| Formula | Space group | Case | Theory | Remark | Formation energy [eV] |
|---|---|---|---|---|---|
| KBiSSe | R3m, rhombohedral | neutral S on the Se site (S(Se)), 28-atom simulation cell, with respect to the elemental phases | SG4 | doubtful: it includes the strain energy of another functional's geometry | 0.05 |
| TiSi7C8 | Cm, monoclinic | neutral Ti interstitial (Ti(i)), 64-atom simulation cell, with respect to the elemental phases | r²SCAN+D3(BJ)-ATM | doubtful: the cell isn't fully relaxed | 4.69 |
| Y5Ru4Ga | P4/mmm, tetragonal | neutral Y vacancy (V(Y)) (14-fold site), 40-atom simulation cell, with respect to the elemental phases | MACE-MPA-0 (machine-learned potential) | doubtful: a label or description may not fit the structure that was computed | 2.96 |
| YPt2Ge2 | P4/nmm, tetragonal | neutral Pt vacancy (V(Pt)) (4-fold site), 30-atom simulation cell, with respect to the elemental phases | GGA-PBEsol | - | 1.20 |
| BaLaO | P4/nmm, tetragonal | neutral O vacancy (V(O)), 24-atom simulation cell, with respect to the elemental phases | GAM | doubtful: it includes the strain energy of another functional's geometry | 5.68 |
| Pd2AuSn4 | R-3m, rhombohedral | neutral Sn on the Au site (Sn(Au)), 28-atom simulation cell, with respect to the elemental phases | OFR2 | doubtful: it includes the strain energy of another functional's geometry | 0.50 |
| Sb4Te2S | R-3m | neutral Sb-on-Te antisite, 28-atom cell, from the pure elements | HSE06+D3(BJ) | doubtful: it includes the strain energy of another functional's geometry | 0.49 |
| Y2Cu3InGa4 | P-4m2, tetragonal | neutral Cu interstitial (Cu(i)), 30-atom simulation cell, with respect to the elemental phases | HSE06 | doubtful: it includes the strain energy of another functional's geometry | 1.50 |